the reaction CH3CHC(O)CHCCHCHCH* + O* → CH3CHC(O)CHCCHCHC* + OH* on Ru(0001) / rev-vdW-DF2 (remark: this method missed its lab check) / activation barrier from the separately adsorbed reactants: 1.45 eV
CH₃CH₂OH + I → CH₃CH₂O + HI reaction with all species adsorbed on Mo(110) / RPBE//rev-vdW-DF2 / activation barrier from the separately adsorbed reactants: 1.41 eV
the reaction Rh(C2H4)2(Cp)* + O* → Rh(C2H4)2* + cyclo[CH(O)CHCHCHCH]* on Rh(111) / optB88-vdW//rev-vdW-DF2 (remark: the same calculation in rev-vdW-DF2 missed its lab check; the barrier may be too low, as DFT didn't follow the whole path; a lower minimum lies just before the saddle; only an estimate, as no saddle converged) / activation barrier from the separately adsorbed reactants: 0.81 eV
reaction Cu(acac)* + H* → Cu* + Hacac* on Al-terminated θ-CuAl2(001), Hacac: acetylacetone (enol), acac: acetylacetonate / RPBE//rev-vdW-DF2 (remark: the surface itself rearranges) / activation barrier from the separately adsorbed reactants: 1.33 eV